Q: What does r2SCAN+rVV10 give for wurtzite GaN:O with 6.25% anion-site substitution and 2.08% of cation sites vacant for charge compensation (stress-free, Ga47N45O3 cell)?
A: The mean Born effective charge of Ga, ⊥ c is 2.64 e, the mean Born dynamical charge of Ga along [0001] or [001] (c axis) is 2.76 e, the mean Born effective charge of N, ⊥ c is -2.61 e, the mean Born dynamical charge of N along [0001] or [001] (c axis) is -2.70 e, the mean Born effective charge of O, ⊥ c is -2.15 e and the mean Born dynamical charge of O along [0001] or [001] (c axis) is -2.80 e.

Q: What does r2SCAN+rVV10 give for wurtzite GaN with Sc on 16.7% of the cation sites ((0001) film at +2% biaxial strain, one quasi-random Ga40Sc8N48 cell)?
A: The mean Born effective charge of Ga, ⊥ c is 2.70 e, the mean Born dynamical charge of Ga along [0001] or [001] (c axis) is 2.80 e, the mean Born effective charge of Sc, ⊥ c is 2.97 e, the mean Born dynamical charge of Sc along [0001] or [001] (c axis) is 3.38 e, the mean Born effective charge of N, ⊥ c is -2.74 e and the mean Born dynamical charge of N along [0001] or [001] (c axis) is -2.89 e.

Q: What does r2SCAN+rVV10 give for P42/nmc tetragonal Hf0.5Zr0.5O2, Ga on 12.5% of cation sites, compensating O vacancies on 3.12% of O sites (clamped to the polar phase's (001) plane at -2% biaxial strain, in its own lowest orientation, one quasi-random Hf14Zr14Ga4O62 cell) (remark: the tetragonal cell is distorted, and is tetragonal only on average)?
A: The mean Born effective charge on Ga atoms is 3.32 e, the mean Born effective charge on Hf atoms is 5.19 e, the mean Born effective charge on Zr atoms is 5.28 e and the mean Born effective charge on O atoms is -2.58 e.

Task: estimate the r2SCAN+rVV10 result for B-doped wurtzite GaN with B on 8.33% of cation sites ((0001) film at +1% biaxial strain, one quasi-random Ga44B4N48 cell).
Answer: mean Born effective charge of Ga, ⊥ c 2.64 e, mean Born dynamical charge of Ga along [0001] or [001] (c axis) 2.77 e, mean Born effective charge of B, ⊥ c 2.39 e, mean Born dynamical charge of B along [0001] or [001] (c axis) 2.40 e, mean Born effective charge of N, ⊥ c -2.62 e and mean Born dynamical charge of N along [0001] or [001] (c axis) -2.74 e

Task: estimate the r2SCAN+rVV10 result for wurtzite GaN with Zn on 4.17% of the cation sites and Sn on 4.17% of the cation sites (stress-free, one quasi-random Ga44Zn2Sn2N48 cell).
Answer: mean Born effective charge of Ga, ⊥ c 2.65 e, mean Born dynamical charge of Ga along [0001] or [001] (c axis) 2.78 e, mean Born effective charge of Zn, ⊥ c 1.90 e, mean Born dynamical charge of Zn along [0001] or [001] (c axis) 2.00 e, mean Born effective charge of Sn, ⊥ c 3.24 e and mean Born dynamical charge of Sn along [0001] or [001] (c axis) 3.46 e

Q: What does r2SCAN+rVV10 give for Y-doped wurtzite GaN with Y on 33.3% of cation sites ((0001) film at +3% biaxial strain, one quasi-random Ga32Y16N48 cell)?
A: The mean Born effective charge of Ga, ⊥ c is 2.76 e, the mean Born dynamical charge of Ga along [0001] or [001] (c axis) is 2.79 e, the mean Born effective charge of Y, ⊥ c is 3.14 e, the mean Born dynamical charge of Y along [0001] or [001] (c axis) is 3.57 e, the mean Born effective charge of N, ⊥ c is -2.89 e and the mean Born dynamical charge of N along [0001] or [001] (c axis) is -3.05 e.

Q: What does r2SCAN+rVV10 give for wurtzite GaN co-doped with Mg on 4.17% of cation sites and O on 4.17% of anion sites (stress-free, one quasi-random Ga46Mg2N46O2 cell)?
A: The mean Born effective charge of Ga, ⊥ c is 2.63 e, the mean Born dynamical charge of Ga along [0001] or [001] (c axis) is 2.76 e, the mean Born effective charge of Mg, ⊥ c is 1.91 e, the mean Born dynamical charge of Mg along [0001] or [001] (c axis) is 2.08 e, the mean Born effective charge of N, ⊥ c is -2.61 e and the mean Born dynamical charge of N along [0001] or [001] (c axis) is -2.73 e.

Q: What does r2SCAN+rVV10 give for GaN (wurtzite), Ca content 16.7% and Hf content 16.7% of cation sites ((0001) film at +2% biaxial strain, one quasi-random Ga32Ca8Hf8N48 cell)?
A: The mean Born effective charge of Ga, ⊥ c is 2.76 e, the mean Born dynamical charge of Ga along [0001] or [001] (c axis) is 2.81 e, the mean Born effective charge of Ca, ⊥ c is 2.16 e, the mean Born dynamical charge of Ca along [0001] or [001] (c axis) is 2.32 e, the mean Born effective charge of Hf, ⊥ c is 3.47 e and the mean Born dynamical charge of Hf along [0001] or [001] (c axis) is 4.01 e.

Q: What does r2SCAN+rVV10 give for Gd-doped wurtzite GaN with Gd on 25% of cation sites (stress-free, one quasi-random Ga36Gd12N48 cell)?
A: The mean Born effective charge of Ga, ⊥ c is 2.71 e, the mean Born dynamical charge of Ga along [0001] or [001] (c axis) is 2.78 e, the mean Born effective charge of Gd, ⊥ c is 3.20 e, the mean Born dynamical charge of Gd along [0001] or [001] (c axis) is 3.50 e, the mean Born effective charge of N, ⊥ c is -2.84 e and the mean Born dynamical charge of N along [0001] or [001] (c axis) is -2.96 e.

Q: What does r2SCAN+rVV10 give for GaN (wurtzite), Be content 12.5% and Si content 12.5% of cation sites (stress-free, one quasi-random Ga36Be6Si6N48 cell)?
A: The mean Born effective charge of Ga, ⊥ c is 2.62 e, the mean Born dynamical charge of Ga along [0001] or [001] (c axis) is 2.76 e, the mean Born effective charge of Si, ⊥ c is 3.15 e, the mean Born dynamical charge of Si along [0001] or [001] (c axis) is 3.30 e, the mean Born effective charge of Be, ⊥ c is 1.85 e and the mean Born dynamical charge of Be along [0001] or [001] (c axis) is 1.91 e.

Task: estimate the r2SCAN+rVV10 result for Y-doped wurtzite GaN with Y on 8.33% of cation sites ((0001) film at +2% biaxial strain, one quasi-random Ga44Y4N48 cell).
Answer: mean Born effective charge of Ga, ⊥ c 2.68 e, mean Born dynamical charge of Ga along [0001] or [001] (c axis) 2.78 e, mean Born effective charge of Y, ⊥ c 3.16 e, mean Born dynamical charge of Y along [0001] or [001] (c axis) 3.57 e, mean Born effective charge of N, ⊥ c -2.72 e and mean Born dynamical charge of N along [0001] or [001] (c axis) -2.85 e

Q: What does r2SCAN+rVV10 give for silicon-doped wurtzite GaN (6.25% of the cation sites) with 2.08% compensating cation vacancies (stress-free, one quasi-random Ga44Si3N48 cell)?
A: The mean Born effective charge of Ga, ⊥ c is 2.64 e, the mean Born dynamical charge of Ga along [0001] or [001] (c axis) is 2.77 e, the mean Born effective charge of Si, ⊥ c is 3.15 e, the mean Born dynamical charge of Si along [0001] or [001] (c axis) is 3.18 e, the mean Born effective charge of N, ⊥ c is -2.62 e and the mean Born dynamical charge of N along [0001] or [001] (c axis) is -2.74 e.

Task: estimate the r2SCAN+rVV10 result for tetragonal (P42/nmc) ZrO2 with Ga on 6.25% of the cation sites and compensating vacancies on 1.56% of the O sites (clamped to the polar phase's (111) plane at +3% biaxial strain, in its own lowest orientation, one quasi-random Zr30Ga2O63 cell) (remark: the tetragonal cell is distorted, and is tetragonal only on average).
Answer: mean Born effective charge on Ga atoms 3.30 e, mean Born effective charge on Zr atoms 5.33 e and mean Born effective charge on O atoms -2.64 e

Q: What does r2SCAN+rVV10 give for GaN (wurtzite), Zn content 4.17% and Si content 4.17% of cation sites (stress-free, one quasi-random Ga44Zn2Si2N48 cell)?
A: The mean Born effective charge of Ga, ⊥ c is 2.64 e, the mean Born dynamical charge of Ga along [0001] or [001] (c axis) is 2.77 e, the mean Born effective charge of Zn, ⊥ c is 1.86 e, the mean Born dynamical charge of Zn along [0001] or [001] (c axis) is 2.02 e, the mean Born effective charge of Si, ⊥ c is 3.12 e and the mean Born dynamical charge of Si along [0001] or [001] (c axis) is 3.24 e.

Task: estimate the r2SCAN+rVV10 result for tetragonal ZrO2 (P42/nmc) whose cation sites are 6.25% Ga and 6.25% Sc and whose O sites are 3.12% vacant for charge compensation (stress-free, one quasi-random Zr28Ga2Sc2O62 cell).
Answer: mean Born effective charge on Ga atoms 3.26 e, mean Born effective charge on Zr atoms 5.37 e, mean Born effective charge on Sc atoms 3.95 e and mean Born effective charge on O atoms -2.66 e

Task: estimate the r2SCAN+rVV10 result for La-doped wurtzite GaN with La on 33.3% of cation sites ((0001) film at +3% biaxial strain, one quasi-random Ga32La16N48 cell).
Answer: mean Born effective charge of Ga, ⊥ c 2.76 e, mean Born dynamical charge of Ga along [0001] or [001] (c axis) 2.77 e, mean Born effective charge of La, ⊥ c 3.84 e, mean Born dynamical charge of La along [0001] or [001] (c axis) 4.04 e, mean Born effective charge of N, ⊥ c -3.12 e and mean Born dynamical charge of N along [0001] or [001] (c axis) -3.20 e

Q: What does r2SCAN+rVV10 give for wurtzite GaN with Zn on 8.33% of the cation sites and Hf on 8.33% of the cation sites (stress-free, one quasi-random Ga40Zn4Hf4N48 cell)?
A: The mean Born effective charge of Ga, ⊥ c is 2.67 e, the mean Born dynamical charge of Ga along [0001] or [001] (c axis) is 2.80 e, the mean Born effective charge of Zn, ⊥ c is 1.92 e, the mean Born dynamical charge of Zn along [0001] or [001] (c axis) is 2.09 e, the mean Born effective charge of Hf, ⊥ c is 3.49 e and the mean Born dynamical charge of Hf along [0001] or [001] (c axis) is 4.16 e.

Task: estimate the r2SCAN+rVV10 result for wurtzite GaN with Zn on 25% of the cation sites and Nb on 12.5% of the cation sites (stress-free, one quasi-random Ga30Zn12Nb6N48 cell).
Answer: mean Born effective charge of Ga, ⊥ c 2.77 e, mean Born dynamical charge of Ga along [0001] or [001] (c axis) 2.85 e, mean Born effective charge of Nb, ⊥ c 4.05 e, mean Born dynamical charge of Nb along [0001] or [001] (c axis) 4.75 e, mean Born effective charge of Zn, ⊥ c 1.92 e and mean Born dynamical charge of Zn along [0001] or [001] (c axis) 2.12 e

Task: estimate the r2SCAN+rVV10 result for GaN (wurtzite), Sr content 4.17% and Si content 4.17% of cation sites (stress-free, one quasi-random Ga44Sr2Si2N48 cell).
Answer: mean Born effective charge of Ga, ⊥ c 2.65 e, mean Born dynamical charge of Ga along [0001] or [001] (c axis) 2.78 e, mean Born effective charge of Sr, ⊥ c 2.31 e, mean Born dynamical charge of Sr along [0001] or [001] (c axis) 2.41 e, mean Born effective charge of Si, ⊥ c 3.15 e and mean Born dynamical charge of Si along [0001] or [001] (c axis) 3.21 e

Q: What does r2SCAN+rVV10 give for GaN (wurtzite), Mg content 12.5% and Hf content 12.5% of cation sites (stress-free, one quasi-random Ga36Mg6Hf6N48 cell)?
A: The mean Born effective charge of Ga, ⊥ c is 2.68 e, the mean Born dynamical charge of Ga along [0001] or [001] (c axis) is 2.80 e, the mean Born effective charge of Hf, ⊥ c is 3.45 e, the mean Born dynamical charge of Hf along [0001] or [001] (c axis) is 3.99 e, the mean Born effective charge of Mg, ⊥ c is 1.87 e and the mean Born dynamical charge of Mg along [0001] or [001] (c axis) is 2.04 e.

Task: estimate the r2SCAN+rVV10 result for Ga/Nb co-substituted Pca2₁ ZrO2 (Ga on 3.12% of cation sites, Nb on 3.12% of cation sites) (stress-free, one quasi-random Zr30GaNbO64 cell).
Answer: mean Born effective charge on Ga atoms 3.69 e, mean Born effective charge on Zr atoms 5.38 e, mean Born effective charge on Nb atoms 6.30 e and mean Born effective charge on O atoms -2.68 e

Q: What does r2SCAN+rVV10 give for Ga-substituted m-phase Hf0.5Zr0.5O2 (P21/c) with a Ga cation fraction of 6.25% and a compensating O-vacancy fraction of 1.56% (clamped to the polar phase's (001) plane at 0% biaxial strain, in its own lowest orientation, one quasi-random Hf15Zr15Ga2O63 cell)?
A: The mean Born effective charge on Ga atoms is 3.50 e, the mean Born effective charge on Hf atoms is 5.13 e, the mean Born effective charge on Zr atoms is 5.22 e and the mean Born effective charge on O atoms is -2.58 e.

Q: What does r2SCAN+rVV10 give for GaN (wurtzite), Mg content 25% and Nb content 12.5% of cation sites (stress-free, one quasi-random Ga30Mg12Nb6N48 cell)?
A: The mean Born effective charge of Ga, ⊥ c is 2.75 e, the mean Born dynamical charge of Ga along [0001] or [001] (c axis) is 2.80 e, the mean Born effective charge of Nb, ⊥ c is 3.98 e, the mean Born dynamical charge of Nb along [0001] or [001] (c axis) is 4.53 e, the mean Born effective charge of Mg, ⊥ c is 1.86 e and the mean Born dynamical charge of Mg along [0001] or [001] (c axis) is 2.09 e.

Task: estimate the r2SCAN+rVV10 result for GaN (wurtzite), Mg content 16.7% and Nb content 8.33% of cation sites (stress-free, one quasi-random Ga36Mg8Nb4N48 cell).
Answer: mean Born effective charge of Ga, ⊥ c 2.70 e, mean Born dynamical charge of Ga along [0001] or [001] (c axis) 2.80 e, mean Born effective charge of Mg, ⊥ c 1.86 e, mean Born dynamical charge of Mg along [0001] or [001] (c axis) 2.08 e, mean Born effective charge of Nb, ⊥ c 3.92 e and mean Born dynamical charge of Nb along [0001] or [001] (c axis) 4.32 e